Calculated properties

At the r2SCAN with HSE06 band edges level, substitutional F on the O site (FO) in O7TaY3 [C2221] (8c site (0.18, 0.37, 0.54)) shows a lower bound on the Huang–Rhys factor S for hole capture in charge state 0 of 21.7.